Calculated properties

formula & case & functional & remark & result \\
\hline
metathesis reaction MoOF₄ + Al(C₂H₅)₃ → MoO(C₂H₅)F₃ + Al(C₂H₅)₂F in the gas phase & - & PW6B95-D3(BJ)//ωB97X-D3(BJ) & not checked against measurements & Δ_rH(298 K) -102.5 kJ/mol \\
[Fe(NO₃)₂(H₂O)₃] in water & pentagonal bipyramidal, quintet, ligand bound by 4 O; ligand, in any protonation state: nitrate & B3LYP-D4/C-PCM with 12 explicit outer waters & - & mean coordination bond length ⟨Fe–O_lig⟩ 2.309 Å; mean Fe–O(water) bond distance 2.128 Å; count of donated hydrogen bonds to outer-sphere water 6; number of solute–outer water hydrogen bonds with the solute as acceptor 6 \\
β-Si₃N₄(0001) surface bearing 6.0 OH and 6.0 NH per square nanometer & ordered monolayer of the silanetriol C11H24O3Si (O-H* + R-Si(OH)3 → O-Si(OH)2R* + H2O, R = undec-10-enyl) & rev-vdW-DF2 & this kind of calculation missed its lab check; the silanes aren't cross-linked & most favorable packing density by energy per molecule (2 or 4) 2.00 molecules/nm² \\
CH3I adsorbed on Sc/Si-terminated ScSi(010) (axes c < a < b) & - & detailed balance with unit sticking on rev-vdW-DF2 & this method missed its lab check on binding energies & common logarithm of the desorption rate coefficient k_des in s⁻¹ at 200 °C 5.6; common logarithm of the desorption rate coefficient k_des in s⁻¹ at 300 °C 7.2; common logarithm of the desorption rate coefficient k_des in s⁻¹ at 400 °C 8.2 \\
H at an interstitial site of a-InGaSnZnO (In:Ga:Sn:Zn = 2:1:1:2) & charge +1, H bonded to an O whose neighbours are Zn at 2.07 Å, In at 2.27 Å, In at 2.27 Å, next O at 2.02 Å from the H & r²SCAN & a learned potential made the glass; this method's wavenumbers just missed their lab check & harmonic O–H bond-stretching wavenumber 3435 cm-1 \\
the reaction MoOCl3* → MoCl3* + O* on Mo(110) precovered with 10.7 CO per nm² & 1.12 nm² cell & optB88-vdW//rev-vdW-DF2 & the same calculation in rev-vdW-DF2 missed its lab check on clean surfaces' barriers; the saddle has no imaginary mode on a rigid slab; an earlier saddle may be higher & apparent activation barrier, referenced to the gas-phase reactant -0.58 eV; E_TS(covered) − E_TS(clean), both relative to the gas phase 4.17 eV \\
reaction Co(EtCp)2* → Co(cyclo[C(CHCH3)CHCHCHCH])(EtCp)* + H* on Si-terminated CoSi2(111) precovered with 2.7 N(CH3)2 per nm² & cell cross-section 1.49 nm^2 & harmonic transition-state theory on rev-vdW-DF2 & this method missed its lab check on clean surfaces' barriers; may be too fast, as any rise to the separated fragments isn't counted & log10(k_f/s⁻¹) at 200 °C 2.0; log10(k_f/s⁻¹) at 300 °C 3.9; log10(k_f/s⁻¹) at 400 °C 5.3; log10 γ (reaction probability per gas-phase collision with the surface, no blocking by the layer, 300 °C) -3.5 \\
16-formula-unit anatase TiO₂ cell containing 1 substitutional Bi_Ti and 1 interstitial H_i & lowest-energy configuration found, zero stress, space group Pm, axes of the ideal anatase cell with a ≤ b & r2SCAN+rVV10 & this method missed its lab check & wavenumber of the soft transverse optical phonon polarised along a 252 cm-1; polar soft-mode frequency ω_SM along b 242 cm-1; frequency of the soft mode polarized along c 309 cm-1; soft-mode fraction of the ionic dielectric tensor component ε_ion,aa 0.13; ratio of the soft-mode dielectric strength to the ionic permittivity along b 0.26; c-axis soft-mode contribution normalized to the c-axis ionic dielectric constant 0.10 \\
amorphous indium gallium zinc oxide with an atomic ratio of In:Ga:Zn = 1:1:2 & O atom (bonded to 3 In; 3.46 Å from the defect) at interstitial H (charge -1; as H on metal; nearest metals Zn at 1.6 Å, In at 1.9 Å, Ga at 2.5 Å, Ga at 3.0 Å and Ga at 3.4 Å) & r²SCAN & not checked against measurements; a learned potential made the glass; usually not the lowest form at this charge; includes a lasting rearrangement of the glass; without the cell's charged background, about 0.2 eV higher per unit of positive charge; with the core hole its sign may differ & O 1s XPS binding energy shift (initial-state approximation) referenced to the mean of all O sites in the defect-free film -0.89 eV; change in the atom's initial-state O 1s binding energy on introducing the defect -0.06 eV \\
Si (Fd-3m) with V on 1.56% of the Si sites (7.7×10²⁰ cm⁻³) & periodic array of neutral dopants, at the undoped r2SCAN lattice, no spin-orbit coupling & TASK on r2SCAN geometries & not checked against measurements; its carriers are neither clearly free nor bound; the valence band edge is ill-defined & dopant-induced shift ΔE of the lowest-lying sublevel of the minority-spin valence-band edge -0.589 eV; spectral weight of the lowest-energy component of the split valence band maximum in the minority-spin channel 14 %; doping-induced shift of the second-lowest level of the split valence band edge (minority spin) 0.109 eV; minority-spin spectral weight carried by the second-lowest level arising from the splitting of the valence band maximum (VBM) 81 % \\
periclase (MgO) & C interstitial (Cᵢ), q = +4, defect density 1×10²⁰ cm⁻³, without phonon-carrier scattering & HSE06 (partly with r2SCAN force constants) + T-matrix and Boltzmann transport & the same calculation in r2SCAN missed its lab check on dopants that give free carriers; the defect's scattering is probably a little low & reduction in lattice thermal conductivity at 300 K 39 %; thermal resistivity increment ΔW (300 K) 12 m K/kW \\
hydroxylated monoclinic HfO₂(1̄11), with 2.3 terminal OH and 2.3 bridging OH per nm² & reaction O-H* + GeI4 → O-GeI3* + HI (first ligand exchange), slab area 1.31 nm² per cell & HSE06-D3(BJ)//r2SCAN+rVV10 & - & calculated E_LUMO − E_HOMO of the thin slab before the step (surface states counted) 5.93 eV; ε_HOMO of the starting slab relative to the vacuum level -7.75 eV; vacuum-aligned lowest empty level of the slab before the surface reaction -1.82 eV; calculated energy gap of the reacted thin slab including surface states once any gaseous product has left 3.74 eV; energy of the slab's highest occupied state with respect to vacuum after reaction and desorption of any gaseous byproduct -7.40 eV; slab LUMO energy relative to vacuum after the reaction step (any gaseous product removed) -3.66 eV \\